First-principles data

compound	space group	case	functional	density of states within about 0.2 eV of the Fermi energy [states/eV per atom]
monoclinic HfNb5	C2/m	-0.5% axial strain in the [100] direction	SOGGA11	1.489